Computed values

DFT (r2SCAN) run on Li6Br2I3Cl (P1) finished: mean distance from Cl to its 4 nearest neighbours = 2.418 Å